First-principles data

Compound & Space group & System & Method & Remark & Result \\
\hline
In4SSe2Te3 & Cm & Sb substituting for Te (site 1 of 3), 1 in 9 & DFT (LDA) & - & density of states within about 0.4 eV of the Fermi level 0.334 states/eV per atom \\
Nb2MoAl9 & C2/m & Ga substituting for Al (site 5 of 5), 1 in 27 & DFT (r2SCAN) & doubtful: the cells may differ in a second way, such as a distortion that only some of them made, so their differences needn't come from the stated change & density of states within about 0.4 eV of the Fermi level 0.225 states/eV per atom; net spin moment of the cell 0.000 μB; largest spin moment on one atom 0.000 μB \\
Pt6Cu8SnPb & P-1 & - & DFT (r2SCAN) & - & density of states within about 0.4 eV of the Fermi level 0.324 states/eV per atom; energy of mixing from Pt3Cu4Sn and Pt3Cu4Pb in the C2/m structure 1.160 meV/atom \\
Ta2WSnS8 & P1 & Se substituting for S (site 4 of 8), 1 out of 16 & r2SCAN+rVV10 & - & density of states within about 0.4 eV of the Fermi level 0.328 states/eV per atom \\
SrCuSi3 & I4mm & neutral vacancy on the Cu sublattice, 25-atom supercell & DFT (r2SCAN) & - & density of states within about 0.4 eV of the Fermi level 0.255 states/eV per atom \\
Ta2PdC & R-3m & - & r2SCAN+SOC & - & density of states within about 0.4 eV of the Fermi level 0.519 states/eV per atom \\
Ba2Pt3CuGe4 & C222 & - & AM05 & - & density of states within about 0.4 eV of the Fermi level 0.516 states/eV per atom \\
Sr2Au4ZnAl3 & P-4m2 & Ag substituting for Au (site 2 of 3), 25% Ag & r2SCAN+SOC & - & density of states within about 0.4 eV of the Fermi level 0.473 states/eV per atom \\
Pd3AuBi6Sb2 & R-3 & Hg substituting for Au, 1 out of 4 & r2SCAN+SOC & - & density of states within about 0.4 eV of the Fermi level 0.418 states/eV per atom \\
Ta3Nb3Pt2 & R32 & - & DFT (r2SCAN) & - & density of states within about 0.4 eV of the Fermi level 0.969 states/eV per atom \\
Nb2Rh2In & I4/mmm & - & DFT (PBEsol) & doubtful: the average over energy may be far from the value at the Fermi level itself, and can even change the other way & density of states within about 0.4 eV of the Fermi level 0.808 states/eV per atom \\
ytterbium dirhodium disilicide (YbRh2Si2) & I4/mmm & Fe substituting for Rh, 1 out of 10 & DFT (r2SCAN) & doubtful & density of states within about 0.4 eV of the Fermi level 2.276 states/eV per atom \\
MgIr4Zn2Ga & P4/mmm & Ge substituting for Ga, 1 out of 4 & r2SCAN+SOC & - & density of states within about 0.4 eV of the Fermi level 0.489 states/eV per atom \\
Nb4Mo3Rh & Pmmm & W substituting for Nb (next to 4 Mo and 4 Rh), 1 in 16 & r2SCAN+SOC & - & density of states within about 0.4 eV of the Fermi level 0.646 states/eV per atom \\
Sc4Ag2ZnAl & R-3m & neutral Ag-on-Zn antisite, 32-atom cell & SCAN+rVV10 & - & density of states within about 0.4 eV of the Fermi level 0.745 states/eV per atom \\
Nb8V & I4/mmm & - & hybrid DFT (HSE06) & - & density of states within about 0.4 eV of the Fermi level 1.192 states/eV per atom \\
Ti3Rh2NiGaAl2 & Amm2 & Nb substituting for Ti (site 1 of 2), with 11.1% niobium & DFT (r2SCAN) & - & density of states within about 0.4 eV of the Fermi level 0.481 states/eV per atom \\
MgSc6Cu5 & Cmmm & neutral antisite Sc on the Cu sublattice (site 3 of 3), 36-atom supercell & hybrid DFT (HSE06) & - & density of states within about 0.4 eV of the Fermi level 0.597 states/eV per atom \\
Hf5SnSb2 & I4/mcm & - & r2SCAN+SOC & - & density of states within about 0.4 eV of the Fermi level 0.650 states/eV per atom \\
A15 trichromium silicide & - & Na substituting for Cr, 1 out of 24 & r2SCAN-L & doubtful & density of states within about 0.4 eV of the Fermi level 0.715 states/eV per atom; spin polarisation near the Fermi level 1.07 %; net spin moment of the cell 1.227 μB; largest spin moment on one atom 1.161 μB \\
BaAu3Ge & C2/m & - & hybrid DFT (HSE06) & - & density of states within about 0.4 eV of the Fermi level 0.347 states/eV per atom \\
Mn2CoGe & F-43m & - & DFT (PBEsol) & doubtful & density of states within about 0.4 eV of the Fermi level 0.778 states/eV per atom; spin polarisation near the Fermi level 65.17 %; largest spin moment on one atom 2.639 μB \\
Ta5Mo3 & P4/mmm & neutral vacancy on the Mo sublattice (site 1 of 2), 32-atom supercell & r2SCAN+SOC & - & density of states within about 0.4 eV of the Fermi level 0.843 states/eV per atom \\
MgZr2N3 & Pnma & Cu substituting for Mg, 1 out of 8 & DFT (PBEsol) & - & density of states within about 0.4 eV of the Fermi level 0.162 states/eV per atom \\
Ta3NbCo8 & P-4m2 & neutral antisite Nb on the Ta sublattice (next to 12 Co and 4 Ta), 24-atom supercell & DFT (r2SCAN) & - & density of states within about 0.4 eV of the Fermi level 1.003 states/eV per atom; spin polarisation near the Fermi level 2.68 %; net spin moment of the cell 25.59 μB; largest spin moment on one atom 1.536 μB \\
Sc5RhAg4 & P4/mmm & Ti substituting for Sc (next to 8 Ag), 1 out of 20 & DFT (PBEsol) & - & density of states within about 0.4 eV of the Fermi level 0.911 states/eV per atom; spin polarisation near the Fermi level 3.31 %; net spin moment of the cell 1.409 μB; largest spin moment on one atom 0.875 μB \\
Sr5Pb3F & Fmmm & Sb substituting for Pb (9-fold site), 1 out of 12 & HSE12s & - & density of states within about 0.4 eV of the Fermi level 0.450 states/eV per atom \\
ζ-Cu10Sn3 & P6_3/m & Al substituting for Sn, 1 out of 6 & r2SCAN+SOC & doubtful & density of states within about 0.4 eV of the Fermi level 0.215 states/eV per atom \\
HfNb2TiO8 & Cmm2 & - & hybrid DFT (HSE06) & - & density of states within about 0.4 eV of the Fermi level 0.110 states/eV per atom; spin polarisation near the Fermi level 83.46 %; largest spin moment on one atom 0.751 μB \\
L10 NiPt & P4/mmm & Al substituting for Ni, 1 out of 16 & SOGGA & - & density of states within about 0.4 eV of the Fermi level 1.459 states/eV per atom; spin polarisation near the Fermi level -35.15 %; net spin moment of the cell 15.05 μB; largest spin moment on one atom 0.712 μB \\
TiW7 & P-4m2 & Hf substituting for W (site 2 of 3), 1 out of 28 & DFT (r2SCAN) & - & density of states within about 0.4 eV of the Fermi level 0.660 states/eV per atom \\
SrCuP & P-6m2 & - & optB88-vdW & - & density of states within about 0.4 eV of the Fermi level 0.247 states/eV per atom \\